Within HSE06 hybrid DFT, S on C's site in 4H-SiC (P63mc) (in its lowest form at each charge) (remark: not checked against measurements) is found to have a ΔE^f (q = +2, E<sub>F</sub> = E<sub>v</sub>, hydrostatic, ΔV/V<sub>0</sub> = -1.5%) of 210 meV, a ΔE^f (q = +2, E<sub>F</sub> = E<sub>v</sub>, hydrostatic, ΔV/V<sub>0</sub> = +1.5%) of -205 meV, a strain-induced shift in formation energy under -2% in-plane biaxial strain on (001), q = +2, E<sub>F</sub> = E<sub>VBM</sub> of 679 meV, a strain-induced shift in formation energy under +2% in-plane biaxial strain on (001), q = +2, E<sub>F</sub> = E<sub>VBM</sub> of -311 meV, a strain-induced shift in formation energy for the lowest-energy defect orientation, uniaxial stress along [100], -1% strain, q = +2, E<sub>F</sub> = E<sub>VBM</sub> of 235 meV and a strain-induced shift in formation energy for the lowest-energy defect orientation, uniaxial stress along [100], +1% strain, q = +2, E<sub>F</sub> = E<sub>VBM</sub> of -28 meV.
wurtzite AlN with Yb on 8.33% of the cation sites (stress-free, one quasi-random Al44Yb4N48 cell, single domain) was studied in DFT (PBEsol) (remark: not checked against measurements), where its e33 piezoelectric coefficient equals 1.79 C/m², its e31 piezoelectric coefficient equals -0.69 C/m², its e15 piezoelectric coefficient equals -0.34 C/m² and its e31,f equals -1.37 C/m².
Within LAK + Boltzmann transport with a constant relaxation time, the Lu-Pd-Ga compound LuPdGa<sub>2</sub> (Cmcm, No. 63) (after r2SCAN structural relaxation, unit cell with a < c < b) (remark: the same calculation in r2SCAN missed its lab check on Hall coefficients for a constant mean free path) is found to have an ordinary low-field Hall coefficient R<sub>H</sub> for B ∥ a at 295 K (negative for electrons) of 2.57 ×10⁻¹⁰ m³/C, an ordinary low-field Hall coefficient R<sub>H</sub> for B ∥ b at 295 K (negative for electrons) of 5.08 ×10⁻¹⁰ m³/C, an ordinary weak-field Hall coefficient at 295 K with the field along the c axis (negative for electron-like carriers) of 4.00 ×10⁻¹⁰ m³/C and a direction-averaged ordinary low-field Hall coefficient R<sub>H</sub> at 295 K (negative for electrons) of 3.88 ×10⁻¹⁰ m³/C.
Within r2SCAN+rVV10, a shorted capacitor of polar (Pca21) Hf0.5Zr0.5O2 (001) between W(110) electrodes (8 cation planes thick, ordered alloy, bcc W strained to fit the film, abrupt single-domain model, polarization counted from cubic fluorite, with 1/2 O removed and 1/2 F added for each outermost cation at its top interface, polarized away from the top interface, at the interface that the polarization points toward) (remark: not checked against measurements) is found to have an areal number density of film O to electrode W contacts of 8.8 per nm², a shortest O(film)–W(electrode) distance of 2.03 Å, a mean contact distance d(O_film–W_electrode) of 2.10 Å, an areal number density of film Zr to electrode W contacts of 15.1 per nm², a shortest Zr(film)–W(electrode) distance of 2.81 Å and a mean contact distance d(Zr_film–W_electrode) of 3.25 Å.
a polar o-phase (Pca21) HfO<sub>2</sub> (001) film with 6 layers of metal ions and vacuum on both sides (ε<sub>biaxial</sub> = -3%, 1 OH⁻(ads) on P+ and 1 H⁺(ads) on P− per cell of area 25 Å², polar axis ∥ [001]) was studied in one-shot HSE06 on r2SCAN+rVV10 orbitals and geometries (remark: not checked against measurements), where its surface energy (mean of both faces, relative to the equally strained crystal and free H2O at 0 K) equals 1.28 J/m², its energy relative to the bulk monoclinic (P21/c) phase without strain and free H2O at 0 K equals 503.9 meV per cation and its energy of the equally strained parent crystal relative to the unstrained bulk monoclinic (P21/c) phase equals 175.8 meV per cation.
HCOOH adsorbate on non-crystalline InGaZnO<sub>4</sub> with an areal density of 6.9 OH groups per nm² (molecular adsorption, coverage 0.86 nm⁻²) was studied in r2SCAN+rVV10 (remark: one small patch, and a learned potential made the glass; the surface is metastable, as it has a lower form), where its adsorption-induced deformation energy of the surface equals 0.42 eV, its E<sub>def</sub>(adsorbate) equals 0.53 eV, its adsorbate-surface interaction energy E<sub>int</sub> at the adsorbed geometry equals -2.19 eV, its nonlocal dispersion component of E<sub>ads</sub> equals -0.26 eV, its ΔZPVE upon adsorption equals -0.02 eV and its highest normal-mode wavenumber of the adsorbate in the harmonic approximation equals 3014 cm^-1.
The reaction CH3O3S* + H2O → MeSO3H + OH* at a full inhibitor layer of methanesulfonic acid (bound by MeSO3H → CH3SO3* + ½ H2; 6.1 per nm²) on bare W(110) (1.48 nm² cell, gas at 10 Pa) was studied in transition-state theory on rev-vdW-DF2//r2SCAN+rVV10 (remark: r2SCAN+rVV10 missed its lab check on layers' densities and losses; a higher saddle may lie on the way; a lower path may exist; includes a rearrangement of the surface; the top comes before the co-reactant splits), where its activation energy of the reaction from the adsorbed state, from the local Arrhenius slope at 250 °C equals 2.08 eV and its log10 of the rate constant from the adsorbed state in s⁻¹ at 250 °C equals -6.9.
Within transition-state theory on r2SCAN on r2SCAN+rVV10 geometries, one HF molecule in organosilicate glass (SiCOH) with CH2 as a quarter of its bridges (modelled as Si32C16O48H32) (remark: not checked against measurements; the glass is a bond-switching model; may hold only below about 10^2 Pa; uncertain by an order of magnitude or more; a real film may be far more permeable) is found to have a 5-cell median of log₁₀ permeability at 25 °C in the dilute limit, with permeability in mol·m/(m²·s·Pa) of -14.7.
CH<sub>3</sub>CH* + O* → CH<sub>3</sub>C* + OH* on Ru(10-11) was studied in optB88-vdW//rev-vdW-DF2 (remark: the same calculation in rev-vdW-DF2 missed its lab check), where its E<sub>act</sub> vs. separately adsorbed reactants equals 1.00 eV.
Within PBEsol with a finer k-mesh on r2SCAN+rVV10 geometries, a shorted capacitor of polar (Pca21) Hf0.5Zr0.5O2 (001) between Au(111) electrodes (8 cation planes thick, ordered alloy, fcc Au strained to fit the film, abrupt single-domain model, polarization counted from cubic fluorite) (remark: the same calculation in r2SCAN+rVV10 missed its lab check; an electrode reconstructed; includes any change in the interface's bonding) is found to have an n-type SBH difference between polarization states (away from minus toward the electrode) of 0.05 eV.
Within PBE0-D3(BJ)//ωB97X-D3(BJ), the gas-phase electron-impact dissociative ionization AlClI + e⁻ → Cl⁺ + AlI + 2e⁻ (remark: not checked against measurements) is found to have a thermodynamic threshold (T = 0 K) of 16.16 eV.
Within r2SCAN+rVV10 with PBEsol's Born charges and ε∞, the strontium titanium oxide Sr<sub>4</sub>Ti<sub>3</sub>O<sub>10</sub> (Cmce, No. 64) (remark: this method missed its lab check; functionals disagree over twofold along one direction; the soft mode is very sensitive to the pseudopotentials; its symmetry isn't settled) is found to have an ε(0) (at 0 K) of 185.0.
Within PBEsol ΔSCF on r2SCAN+rVV10 geometries, a Cl atom (bonded to In of the surface) of the adsorbed product of the step MoO2Cl2 → MoO2Cl* + Cl* on bare (110) face of InP (coverage 0.68 × 10¹⁴ cm⁻²) (remark: its lab check passed, but had no case like this; the product may have lower forms) is found to have a Cl 2p3/2 core ionization energy (relative to the vacuum level of the surface with no adsorbate, calibrated using one experimental peak) of 202.66 eV.
SiHCl<sub>3</sub> on Si-CH<sub>3</sub>-terminated α-cristobalite SiO<sub>2</sub>(101) (4.9 Si-CH<sub>3</sub> per nm²) (molecular adsorption, coverage 0.61 nm⁻²) was studied in ωB97M-V//r2SCAN+rVV10 (remark: not checked against measurements), where its binding energy to the surface (negative if bound) equals -0.37 eV.
Within ωB97M-V//ωB97X-D3(BJ), the gas-phase dissociation GaMe2Et⁺ → GaMeEt⁺ + CH3 (remark: not checked against measurements) is found to have a dissociation energy D_0 of 0.94 eV.
Within r2SCAN+rVV10, wurtzite GaN with Zn on 16.7% of the cation sites and Ti on 16.7% of the cation sites ((0001) film at +2% biaxial strain, one quasi-random Ga32Zn8Ti8N48 cell) (remark: not checked against measurements) is found to have a thickness-extensional coupling factor squared, k_t² of 5.5 %.